Calculated properties

We ran LAK on HfZr₃Si₄ [No. 6] and found that its density of states within about 0.2 eV of the Fermi energy is 0.220 states/eV per atom.